r2SCAN run on LaB9 (space group P-3m1) finished: bulk modulus = 162 GPa
PBE run on ZrFeP (space group Pnma, no. 62) finished: bulk modulus = 201 GPa
PBE run on ReNi (space group P-6m2, no. 187) finished: bulk modulus = 288 GPa
r2SCAN run on Ti2CN (space group I41/amd, no. 141), no spin finished: bulk modulus = 281 GPa
r2SCAN run on Hf3BiN (space group Cmcm, no. 63), no spin finished: bulk modulus = 109 GPa
r2SCAN run on GdIr2Be2 (space group I4/mmm, no. 139) finished: bulk modulus = 114 GPa
r2SCAN run on Ba2Ca(BO3)2 (space group C2/m, no. 12) finished: bulk modulus = 86 GPa
r²SCAN+U run on U3O8 (space group Cmmm, no. 65) finished: bulk modulus = 181 GPa
r2SCAN run on SrZnBi2 (space group I4/mmm) finished: bulk modulus = 37 GPa
r2SCAN run on Mo2TcB2 (space group P4/mbm, no. 127) finished: bulk modulus = 327 GPa
r²SCAN+rVV10 run on Tl5ScO4 (space group P21/m) finished: bulk modulus = 27 GPa
r2SCAN run on EuZnBiSb (space group I4/mmm, no. 139) finished: bulk modulus = 42 GPa
PBE run on Y3Zr2Si3 (space group P63/mcm, no. 193) finished: bulk modulus = 90 GPa
r²SCAN+rVV10 run on AgBi2O2Cl3 (space group I4/mmm, no. 139) finished: bulk modulus = 58 GPa
r²SCAN+rVV10 run on PbO (space group Pnma, no. 62) finished: bulk modulus = 27 GPa [experimental value: PbO (massicot, Pbcm): bulk modulus = 22.7 GPa (single crystal, isothermal, single-crystal XRD compression)]
r2SCAN run on ThCuPO (space group P4/nmm, no. 129) finished: bulk modulus = 146 GPa
r2SCAN run on TaNiB (space group Pnma, no. 62) finished: bulk modulus = 291 GPa
r2SCAN run on Ti2ZnB2 (space group Cmmm, no. 65) finished: bulk modulus = 177 GPa
PBE run on Nd2AlO3N (space group I4mm, no. 107) finished: bulk modulus = 173 GPa
r2SCAN run on La2H2Se (space group P-3m1) finished: bulk modulus = 68 GPa
r2SCAN run on MnOs (space group Pm-3m, no. 221) finished: bulk modulus = 260 GPa
PBE run on GdMgAgZn (space group F-43m, no. 216) finished: bulk modulus = 59 GPa
r2SCAN run on ScCrTcRu (space group F-43m, no. 216), no spin finished: bulk modulus = 215 GPa
r2SCAN run on TaW3O8 (space group P3m1, no. 156) finished: bulk modulus = 236 GPa
PBE run on V3Cr2C2H4 (space group I4/mmm, no. 139) finished: bulk modulus = 187 GPa
r2SCAN run on GdBeGe (space group P-6m2, no. 187) finished: bulk modulus = 91 GPa
r2SCAN run on MgBe2P2 (space group P-3m1, no. 164) finished: bulk modulus = 94 GPa
r²SCAN+rVV10 run on CsZn2(BO3)F2 (space group R32) finished: bulk modulus = 30 GPa
r2SCAN run on YU4N5 (space group P4/nmm, no. 129), no spin finished: bulk modulus = 223 GPa
r²SCAN+rVV10 run on KTlAg2Se2 (space group P21/m, no. 11) finished: bulk modulus = 41 GPa
r2SCAN run on ThCuGa (space group P63mc, no. 186) finished: bulk modulus = 99 GPa
PBE run on TcBe3 (space group P63/mmc, no. 194) finished: bulk modulus = 169 GPa